Task: estimate the HSE06 result for an O atom (bonded to 1 Si at 1.65 Å and 2 Ga at 1.91 to 2.19 Å; 4.8 Å from the defect's centre; 0.8 Å into the amorphous SiO2 from the interface) at an N vacancy (charge +3; 3.4 Å into the GaN from the interface) in a stack of SiO2-on-GaN heterostructure with (1-100) substrate orientation (remark: one small model of the interface).
Answer: ground-state IAO charge of O -0.80 e